| Formula | Symmetry | Method | Result |
|---|---|---|---|
| AlGaO$_{3}$ | R32, no. 155 | r2SCAN shifted to the HSE06 gap | n$_{∞}$ 1.81; clamped-ion dielectric permittivity ε(∞) 3.28; refractive index at 589 nm 1.83; long-wavelength Δn 0.026; double refraction for 589 nm light 0.027; Abbe's number 67 |
| F$_{5}$NaNb | C2/c, no. 15 | r2SCAN shifted to the HSE06 gap | n$_{∞}$ 1.52; clamped-ion dielectric permittivity ε(∞) 2.31; refractive index at 589 nm 1.80; long-wavelength Δn 0.115; double refraction for 589 nm light 0.794; E$_{onset}$ (direct absorption, α = 1/μm) 2.17 eV |
| BaCs$_{2}$O$_{7}$U$_{2}$ | I4/mmm, no. 139 | r2SCAN+U shifted to the HSE06 gap | n$_{∞}$ 1.94; clamped-ion dielectric permittivity ε(∞) 3.77; refractive index at 589 nm 1.98; long-wavelength Δn 0.058; double refraction for 589 nm light 0.058; Abbe's number 34 |
| H$_{2}$K$_{3}$NpO$_{6}$ | Pccn, no. 56 | r2SCAN shifted to the HSE06 gap+SOC | n$_{∞}$ 1.70; clamped-ion dielectric permittivity ε(∞) 2.87; refractive index at 589 nm 1.73; long-wavelength Δn 0.096; double refraction for 589 nm light 0.102; Abbe's number 25 |
| BaTiPoO6 | P-31c | r2SCAN shifted to the HSE06 gap | n$_{∞}$ 2.06; clamped-ion dielectric permittivity ε(∞) 4.26; refractive index at 589 nm 2.16; long-wavelength Δn 0.175; double refraction for 589 nm light 0.229; Abbe's number 13 |
| Nb$_{2}$O$_{6}$U | C2/m, no. 12 | r2SCAN+U shifted to the HSE06 gap | n$_{∞}$ 2.56; clamped-ion dielectric permittivity ε(∞) 6.57; refractive index at 589 nm 3.24; long-wavelength Δn 0.334; double refraction for 589 nm light 1.012; E$_{onset}$ (direct absorption, α = 1/μm) 1.87 eV |
| Br$_{6}$KNp | C2/m, no. 12 | r2SCAN+rVV10 shifted to the HSE06 gap | n$_{∞}$ 2.01; clamped-ion dielectric permittivity ε(∞) 4.03; refractive index at 589 nm 2.23; long-wavelength Δn 0.051; double refraction for 589 nm light 0.066; E$_{onset}$ (direct absorption, α = 1/μm) 2.23 eV |
| CuGaSe$_{3}$Zr | Cmcm, no. 63 | r2SCAN shifted to the HSE06 gap | n$_{∞}$ 3.56; clamped-ion dielectric permittivity ε(∞) 12.7; refractive index at 589 nm 4.38; long-wavelength Δn 0.346; double refraction for 589 nm light 0.746; E$_{onset}$ (direct absorption, α = 1/μm) 1.03 eV |
| SrNb2O6 | P-31m | r2SCAN shifted to the HSE06 gap | n$_{∞}$ 2.03; clamped-ion dielectric permittivity ε(∞) 4.11; refractive index at 589 nm 2.08; long-wavelength Δn 0.136; double refraction for 589 nm light 0.151; Abbe's number 29 |
| Ca$_{3}$K$_{2}$O$_{10}$Si$_{3}$ | P-1, no. 2 | r2SCAN shifted to the HSE06 gap | n$_{∞}$ 1.64; clamped-ion dielectric permittivity ε(∞) 2.68; refractive index at 589 nm 1.65; long-wavelength Δn 0.010; double refraction for 589 nm light 0.010; Abbe's number 65 |
| CsLaMo$_{2}$O$_{8}$ | P-3m1, no. 164 | r2SCAN shifted to the HSE06 gap | n$_{∞}$ 1.75; clamped-ion dielectric permittivity ε(∞) 3.07; refractive index at 589 nm 1.79; long-wavelength Δn 0.038; double refraction for 589 nm light 0.039; Abbe's number 31 |
| Co$_{2}$O$_{6}$PbSb | R3, no. 146 | r2SCAN+U shifted to the HSE06 gap | n$_{∞}$ 2.11; clamped-ion dielectric permittivity ε(∞) 4.44; refractive index at 589 nm 2.19; long-wavelength Δn 0.024; double refraction for 589 nm light 0.029; Abbe's number 18 |